First-principles data

formula & space group & method & result \\
\hline
CuCa2O3 & Cmcm, no. 63 & r²SCAN linear response & linear-response magnon bandwidth W 443 meV; magnon velocity from linear response 226.9 km s⁻¹; molecular-field Néel point from a linear-response calculation 491 K \\
CdCuO2 & Pmma, no. 51 & r²SCAN linear response & linear-response magnon bandwidth W 360 meV; θ_CW (linear response) -281 K; magnon velocity from linear response 209.5 km s⁻¹ \\
orthorhombic CoLa2O4 & Cmce, no. 64 & r²SCAN linear response & linear-response magnon bandwidth W 64 meV; θ_CW (linear response) -246 K; magnon velocity from linear response 27.5 km s⁻¹ \\
FeYSrO4 & Pmma, no. 51 & r²SCAN linear response & linear-response magnon bandwidth W 132 meV; θ_CW (linear response) -1148 K; magnon velocity from linear response 49.8 km s⁻¹ \\